First-principles data

Calculations on ReO3-type WO3 (-1.5% uniaxial strain along [111]) with PET-MAD-S 1.6 (machine-learned potential) (remark: without LO-TO splitting) yield a highest optical phonon frequency at Γ of 568 cm-1.